DFT results

hexagonal TiMo3N4 in P-6m2, No. 187, ε_biaxial = +1.5%, strain plane (0001) / DFT-PBE / density of states within about 0.4 eV of the Fermi energy: 0.482 states/eV per atom
hexagonal CaFCl in P63/mmc, No. 194, (11-20) surface, 5.9-Å-thick slab / PBE+D3(BJ) / ionization potential: 6.3 eV